First-principles data

crystal	system	method	remark	electric quadrupole coupling constant C_Q of the O-17 nucleus [MHz]
amorphous In-Ga oxide (In:Ga = 1:5)	O atom (bonded to 1 In and 2 Ga at 1.84 to 2.23 Å), defect-free, quenched sample 8	r2SCAN with semicore states	such values missed their lab check; a learned potential made the glass	6.40